Simulation summary

Formula & Symmetry & Functional & Formation enthalpy [eV/atom] \\
\hline
ScPt2Si2 & P4/nmm, tetragonal & r2SCAN & -1.02 \\